Computed values

rVV10 predicts that VWS2Te2 (P3m1, trigonal) (on the lattice of NbWS2Te2) has a density of states within about 0.2 eV of the Fermi energy of 0.395 states/eV per atom, a spin polarization ratio near the Fermi energy of -63.19 % and a highest spin magnetic moment among all atomic sites of 0.724 Bohr magnetons.
HISS gives Rh3AsP (I2_12_12_1, orthorhombic) (+0.8% biaxial strain in the (100) plane) a density of states within about 0.2 eV of the Fermi energy of 0.312 states/eV per atom, an energy relative to the unstrained structure of 2.043 meV atom⁻¹ and a half-trace of the in-plane stress tensor (compression negative) of 2.873 GPa.
hybrid DFT (HSE06) gives La2Rh4NiPdB2 (I4/mmm, tetragonal) (+1.5% uniaxial strain along [001]) a density of states within about 0.2 eV of the Fermi energy of 0.124 states/eV per atom, an energy relative to the unstrained structure of 2.233 meV atom⁻¹ and a uniaxial stress σ (positive in tension) of 3.156 GPa.
BLYP gives LaMgNi2Ga2 (P-3m1, trigonal) a density of states within about 0.2 eV of the Fermi energy of 0.662 states/eV per atom.
TM gives B19 VPt (remark: doubtful: the average over energy may be far from the value at the Fermi level itself, and can even change the other way) a density of states within about 0.2 eV of the Fermi energy of 0.980 states/eV per atom.
DFT (r2SCAN) predicts that EuCa2Zn2 (Cmmm, orthorhombic) has a density of states within about 0.2 eV of the Fermi energy of 0.880 states/eV per atom, a spin polarization ratio near the Fermi energy of 4.93 % and a highest spin magnetic moment among all atomic sites of 7.098 Bohr magnetons.
rVV10 predicts that CrGa2O4 (P-3m1, trigonal) has a density of states within about 0.2 eV of the Fermi energy of 0.332 states/eV per atom, a spin polarization ratio near the Fermi energy of 63.51 % and a highest spin magnetic moment among all atomic sites of 2.898 Bohr magnetons.
hybrid DFT (HSE06) predicts that Ir3Li (P4/mmm, tetragonal) (on the lattice of Ir3Zn) (remark: doubtful) has a density of states within about 0.2 eV of the Fermi energy of 0.573 states/eV per atom.
DFT (r2SCAN) gives SrLaYAg (P4mm, tetragonal) a density of states within about 0.2 eV of the Fermi energy of 1.283 states/eV per atom, an average Fermi velocity of 2.438 10⁵ m/s, a Drude plasma energy ħω_p averaged over directions of 2.753 eV, a free-carrier plasma energy in the ab plane of 3.062 eV, an unscreened plasma frequency along c of 1.995 eV and a direction-averaged ρλ of 20.89 10⁻¹⁶ Ω m².
DFT (LDA) gives PtAu3 (C2/m) a density of states within about 0.2 eV of the Fermi energy of 0.404 states/eV per atom and an average Fermi velocity of 7.536 10⁵ m/s.
vdW-DF2 predicts that Zr3NiO (Cmcm, orthorhombic) has a density of states within about 0.2 eV of the Fermi energy of 0.773 states/eV per atom.
DFT (LDA) gives Ga3BNAs3 (Cm) a density of states within about 0.2 eV of the Fermi energy of 0.105 states/eV per atom.
DFT (LDA) predicts that Y3TeS2 (P-3m1, trigonal) has a density of states within about 0.2 eV of the Fermi energy of 0.542 states/eV per atom.
rev-vdW-DF2 gives Ca2Pd2Ag (Immm) a density of states within about 0.2 eV of the Fermi energy of 0.331 states/eV per atom.
DFT (r2SCAN) predicts that NbAl (Cmmm, orthorhombic) has a density of states within about 0.2 eV of the Fermi energy of 0.404 states/eV per atom, an average Fermi velocity of 5.956 10⁵ m/s, a G_H of 73.05 GPa, an isotropic Young's modulus in the Voigt–Reuss–Hill (VRH) scheme of 189.3 GPa, a Poisson's ratio (Hill) of 0.295 and a polycrystalline longitudinal sound velocity of 6.487 km/s.
MS1 gives InAl2AsBi2 (P3m1, trigonal) (on the lattice of InAl2AsSb2) a density of states within about 0.2 eV of the Fermi energy of 0.047 states/eV per atom.
DFT (r2SCAN) gives TiMo2Se6 (P3m1) (-1.5% biaxial strain in the (0001) plane) a density of states within about 0.2 eV of the Fermi energy of 0.128 states/eV per atom.
revTPSS predicts that CdAu2Sn (Pm) has a density of states within about 0.2 eV of the Fermi energy of 0.333 states/eV per atom and an average Fermi velocity of 9.343 10⁵ m/s.
DFT (LDA) gives Nb2Al (I4/mcm, tetragonal) a density of states within about 0.2 eV of the Fermi energy of 0.683 states/eV per atom.
r²SCAN+D3(BJ) predicts that TiNbVW (F-43m, cubic) (at 3 GPa) has a density of states within about 0.2 eV of the Fermi energy of 1.550 states/eV per atom and an average Fermi velocity of 4.003 10⁵ m/s.
hybrid DFT (HSE06) gives Mn2CoZn (P4mm, tetragonal) a density of states within about 0.2 eV of the Fermi energy of 0.396 states/eV per atom, a spin polarization ratio near the Fermi energy of -37.02 % and a highest spin magnetic moment among all atomic sites of 4.481 Bohr magnetons.
DFT-PBEsol gives Ti4In3 (P6/mmm) a density of states within about 0.2 eV of the Fermi energy of 0.537 states/eV per atom, a G_H of 73.90 GPa, an isotropic Young's modulus in the Voigt–Reuss–Hill (VRH) scheme of 180.6 GPa, an elastic modulus C11 of 206.7 GPa, an elastic modulus C12 of 58.91 GPa and an elastic modulus C13 of 57.93 GPa.
DFT (LDA) gives CdCuTeF (P4/nmm, tetragonal) a density of states within about 0.2 eV of the Fermi energy of 0.243 states/eV per atom.
hybrid DFT (HSE06) gives Nb2TiAu2 (I4/mmm, tetragonal) a density of states within about 0.2 eV of the Fermi energy of 0.715 states/eV per atom.